Computed values

formula & space group & functional & density [g/cm³] & mean distance to the nearest neighbour [Å] & lattice constant a [Å] & lattice constant b [Å] & lattice constant c [Å] & β of the conventional cell [°] \\
\hline
CdPb3Sn2Se4Te2 & C2 & DFT-r2SCAN & 7.199 & 2.931 & 7.612 & 12.99 & 7.646 & 109.7 \\